{"formula": "TlSbO4", "sg": "No. 65", "case": "(1 0 0) face, 10.3 Å thin film", "xc": "MS2", "remark": "doubtful: it includes the strain energy of another functional's geometry", "surface energy σ [J/m2]": 1.74}
{"formula": "Sr2GdO4", "sg": "No. 55", "case": "(1 0 0) face, 9.2 Å thin film", "xc": "HSE06", "remark": "doubtful: it includes the strain energy of another functional's geometry", "surface energy σ [J/m2]": 1.25}
{"formula": "FeZn", "sg": "No. 123", "case": "(1 0 1) face, 10.5 Å thin film", "xc": "PET-OMat-S (machine-learned potential)", "surface energy σ [J/m2]": 1.47}
{"formula": "ZrCu3", "sg": "No. 194", "case": "(0001) face, 4.2 Å thin film", "xc": "HSE06", "remark": "doubtful: it includes the strain energy of another functional's geometry", "surface energy σ [J/m2]": 1.63}
{"formula": "FePtCu", "sg": "No. 44", "case": "(1 0 0) face, 6.7 Å thin film", "xc": "AM05", "remark": "doubtful: it includes the strain energy of another functional's geometry", "surface energy σ [J/m2]": 2.57}
{"formula": "MgHfPtPd", "sg": "No. 216", "case": "(1 1 0) face, 6.8 Å thin film", "xc": "HSE06", "remark": "doubtful: it includes the strain energy of another functional's geometry", "surface energy σ [J/m2]": 1.44}
{"formula": "Ba2SrFeO6", "sg": "I4/m", "case": "(100) surface, 5.9 Å film", "xc": "PBEsol", "surface energy σ [J/m2]": 0.79}
{"formula": "GeTe2", "sg": "No. 122", "case": "(1 1 0) face, 8.3 Å thin film", "xc": "BEEF-vdW", "remark": "doubtful: it includes the strain energy of another functional's geometry", "surface energy σ [J/m2]": 0.39}